binary-encounter-Bethe (BEB) theory on Hartree-Fock orbitals with an ωB97M-V threshold run on gaseous HfBr3, name: hafnium tribromide (remark: not checked against measurements; Hartree-Fock's electronic state may differ from DFT's) finished: maximum total EI cross section = 15.6 Å², electron energy at which the ionization cross section peaks = 62 eV
binary-encounter-Bethe (BEB) theory on Hartree-Fock orbitals with an ωB97M-V threshold run on gaseous LaF3, name: lanthanum trifluoride (remark: not checked against measurements; Hartree-Fock's electronic state may differ from DFT's) finished: maximum total EI cross section = 7.43 Å², electron energy at which the ionization cross section peaks = 108 eV
binary-encounter-Bethe (BEB) theory on Hartree-Fock orbitals with an ωB97M-V threshold run on gaseous RuH4, name: ruthenium tetrahydride (remark: not checked against measurements; Hartree-Fock's electronic state may differ from DFT's) finished: maximum total EI cross section = 8.57 Å², electron energy at which the ionization cross section peaks = 68 eV
binary-encounter-Bethe (BEB) theory on Hartree-Fock orbitals with an ωB97M-V threshold run on gaseous NiF, name: nickel monofluoride (remark: not checked against measurements; Hartree-Fock's electronic state may differ from DFT's) finished: maximum total EI cross section = 4.09 Å², electron energy at which the ionization cross section peaks = 104 eV
binary-encounter-Bethe (BEB) theory on Hartree-Fock orbitals with an ωB97M-V threshold run on gaseous SnCl2(NEt2), name: dichloro(diethylamido)tin (remark: not checked against measurements) finished: maximum total EI cross section = 22.3 Å², electron energy at which the ionization cross section peaks = 70 eV
binary-encounter-Bethe (BEB) theory on Hartree-Fock orbitals with an ωB97M-V threshold run on gaseous CH3CCl3, name: 1,1,1-trichloroethane finished: maximum total EI cross section = 13.4 Å²
binary-encounter-Bethe (BEB) theory on Hartree-Fock orbitals with an ωB97M-V threshold run on gaseous CaMe, name: methylcalcium (remark: not checked against measurements) finished: maximum total EI cross section = 8.99 Å², electron energy at which the ionization cross section peaks = 43 eV
binary-encounter-Bethe (BEB) theory on Hartree-Fock orbitals with an ωB97M-V threshold run on gaseous GeH2(OMe), name: dihydrido(methoxo)germanium (remark: not checked against measurements) finished: maximum total EI cross section = 8.33 Å², electron energy at which the ionization cross section peaks = 73 eV
binary-encounter-Bethe (BEB) theory on Hartree-Fock orbitals with an ωB97M-V threshold run on gaseous ReS2, name: rhenium disulfide (remark: not checked against measurements; Hartree-Fock's electronic state may differ from DFT's) finished: maximum total EI cross section = 11.7 Å², electron energy at which the ionization cross section peaks = 63 eV
binary-encounter-Bethe (BEB) theory on Hartree-Fock orbitals with an ωB97M-V threshold run on gaseous TaHCl2, name: dichlorohydridotantalum (remark: not checked against measurements; Hartree-Fock's electronic state may differ from DFT's) finished: maximum total EI cross section = 11.2 Å², electron energy at which the ionization cross section peaks = 68 eV
binary-encounter-Bethe (BEB) theory on Hartree-Fock orbitals with an ωB97M-V threshold run on gaseous ReOF4, name: tetrafluorooxorhenium (remark: not checked against measurements; Hartree-Fock's electronic state may differ from DFT's) finished: maximum total EI cross section = 8.16 Å², electron energy at which the ionization cross section peaks = 123 eV
binary-encounter-Bethe (BEB) theory on Hartree-Fock orbitals with an ωB97M-V threshold run on gaseous SeOBr, name: bromooxoselenium (remark: not checked against measurements) finished: maximum total EI cross section = 8.47 Å², electron energy at which the ionization cross section peaks = 70 eV